Simulation summary

PBE+D3(BJ) run on ScAuH2F2 (R3m), at 4.5 GPa finished: volume = 12.2 Å³/atom